Compound; Symmetry; Theory; Result
Mg2In2O5; Pbam, orthorhombic; r2SCAN meta-GGA; bulk elastic modulus 160 GPa
ErOF; Pnma; r²SCAN's bands and phonons, by Fröhlich's formula; Fröhlich polaron coupling constant for the carrier type with stronger coupling, using phonons from r2SCAN 4.6
thallium(III) sulfide (Tl2S3); R-3m, rhombohedral; r²SCAN+rVV10; ΔE_f -0.14 eV/atom
(011) Sc3InO6 surface; Pcca, orthorhombic; the study of adsorption in HSE06 (starting from r²SCAN's structures); OH adsorption energy (HSE06) 1.15 eV